Computed values

Calculations on In4GaP5 in R3m with r2SCAN yield a formation energy of -0.4 eV per atom.
With PBE, we obtain for HfSn3O8 in Cmmm, orthorhombic a formation energy of -2.1 eV per atom.
With PBE+D3, we obtain for Li4Cd2SiGeO8 in C2, monoclinic a formation energy of -2.0 eV per atom.
With PBEsol, we obtain for spinel GeNi2O4 (remark: doubtful: it includes the strain energy of another functional's geometry) a formation energy of -1.2 eV per atom.
With r2SCAN, we obtain for α-quartz BeF2 a formation energy of -3.5 eV per atom. In experiments on it, the formation enthalpy is -1026.8 kJ/mol (quartz type, 298 K).
With PET-OMat-S+D3(BJ) (machine-learned potential), we obtain for orthorhombic ZnGeN2 a formation energy of -0.3 eV per atom.
With TPSS, we obtain for W2MoCrN4 in P-3m1, trigonal (remark: doubtful: it includes the strain energy of another functional's geometry) a formation energy of -0.4 eV per atom.
Calculations on RuNiAl2 in P4/mmm, tetragonal with AM05 (remark: doubtful: it includes the strain energy of another functional's geometry) yield a formation energy of -0.7 eV per atom.
With PBEsol+D3, we obtain for BeBrCl in Ima2, orthorhombic a formation energy of -1.4 eV per atom.
With optB88-vdW, we obtain for a sheet of WMoSeTe3 in P21/m (1 layer) (remark: doubtful: it includes the strain energy of another functional's geometry) a formation energy of -0.1 eV per atom.
Calculations on VSnS3Se in Cm, monoclinic with PBE+D3(BJ) yield a formation energy of -0.6 eV per atom.
Calculations on CsRbTl2Cl6 in F-43m, cubic with PBEsol+D3 (remark: doubtful: it includes the strain energy of another functional's geometry) yield a formation energy of -1.6 eV per atom.
With PET-MAD-S 1.6 (machine-learned potential), we obtain for InAl2PAs2 in I-4m2, tetragonal a formation energy of -0.5 eV per atom.
With PET-OMat-S (machine-learned potential), we obtain for KB3H3 in Fm-3m, cubic a formation energy of -0.3 eV per atom.
Calculations on ScCu2N2I in P-6m2, hexagonal with PET-MAD-S 1.6 (machine-learned potential) yield a formation energy of -0.3 eV per atom.
With PBEsol, we obtain for CrFeB2 in Pmc21, orthorhombic a formation energy of -0.5 eV per atom.
With PBE, we obtain for ZrCuSiAs in P4/nmm, tetragonal a formation energy of -0.6 eV per atom.
Calculations on Mn2CoNiP2 in Pmn21, orthorhombic with PBEsol yield a formation energy of -0.7 eV per atom.
Calculations on Lu4IrCuZn2 in R-3m, rhombohedral with r²SCAN+D3(BJ) (remark: doubtful: it includes the strain energy of another functional's geometry) yield a formation energy of -0.6 eV per atom.
Calculations on ordered Ge1.5Si1.5N4 in Pm, monoclinic with PET-OMat-S (machine-learned potential) yield a formation energy of -0.6 eV per atom.
Calculations on brannerite-type CdV2O6 in C2/m with PBEsol yield a formation energy of -2.2 eV per atom.
Calculations on Hf4Sn2SiGeO16 in P-4m2 with r2SCAN yield a formation energy of -2.9 eV per atom.
Calculations on Ti4NbN5 in Immm, orthorhombic with PET-OMat-S (machine-learned potential) yield a formation energy of -1.6 eV per atom.
Calculations on CdZnSSe in P3m1, trigonal with PET-OMat-S (machine-learned potential) yield a formation energy of -0.6 eV per atom.